cubic carbon (Fd3̄m), pulled along [100] under a steady isostatic pressure of 8 GPa, otherwise free to deform, stress and strain zeroed after pressurization
functional: r²SCAN
strain enthalpy at 45% tensile strain: 2592.5 meV per atom